| formula | space group | case | functional | band gap of the r2SCAN run from which G0W0 starts [eV] |
|---|---|---|---|---|
| MgMo2O4 | Fd-3m, no. 227 | start: r²SCAN | DFT (r2SCAN) | 1.49 |
| ZnMnTi2O6 | R3, no. 146 | start: r²SCAN | DFT (r2SCAN) | 1.94 |
| TiV2O4 | Fd-3m | start: r²SCAN | DFT (r2SCAN) | 0.87 |
| Sr2CuTeO6 | I4/m | start: r²SCAN | DFT (r2SCAN) | 1.14 |
| MnV2O5 | Cmcm | start: r²SCAN | DFT (r2SCAN) | 1.53 |
| Ca2TaMoO6 | P21/m, no. 11 | start: r²SCAN | DFT (r2SCAN) | 1.23 |
| calcite-type VBO3 | R-3c | start: r²SCAN | DFT (r2SCAN) | 0.40 |
| HfWO4 | I41/amd, no. 141 | start: r²SCAN | DFT (r2SCAN) | 1.59 |
| double perovskite Sr2NiWO6 | I4/m, no. 87 | start: r²SCAN | DFT (r2SCAN) | 2.75 |
| Na4CuO3 | Cc, no. 9 | start: r²SCAN | DFT (r2SCAN) | 1.02 |
| CaVO2 | R-3m, no. 166 | start: r²SCAN | DFT (r2SCAN) | 2.01 |
| Mn3Nb6O11 | P-3m1, no. 164 | start: r²SCAN | DFT (r2SCAN) | 0.59 |
| V2Si2O7 | P-1, no. 2 | start: r²SCAN | DFT (r2SCAN) | 1.03 |